a-SiO2 surface, F surface density 4.1 nm⁻², ligand transfer F* + AlCl(CH3)2 → Cl* + AlF(CH3)2, which hands Cl to a top Si atom (originally bonded to 3 O and 1 F), lateral cell area of 1.45 nm² | ωB97M-V//r2SCAN+rVV10 with a CCSD(T) cluster correction (remark: not checked against measurements; one patch of a glass that a learned potential made) | E_ads before reaction (negative = bound): -0.78 eV | energy of the separated products relative to the separated reactants: 0.36 eV
InGaZnO4 in the amorphous state, In atom (bonded to 4 O; 3.64 Å from the defect) at interstitial H (charge +1; as a hydroxyl; nearest metals Zn at 2.5 Å, Ga at 2.5 Å, In at 2.6 Å, In at 3.4 Å and In at 3.4 Å) | LAK on r2SCAN geometries (remark: such values missed their lab check, which had only other elements; a learned potential made the glass) | quadrupole coupling constant C_Q of ¹¹⁵In: 191 MHz